Mg on Hf's site next to Mg on Hf's site in HfO2 [Pca21] was studied in hybrid DFT (HSE06), where its metastable transition level above valence band (-1/-2) equals 1.17 eV, its metastable transition level below conduction band (-1/-2) equals 4.92 eV, its metastable transition level above valence band (-2/-3) equals 2.21 eV and its metastable transition level below conduction band (-2/-3) equals 3.87 eV.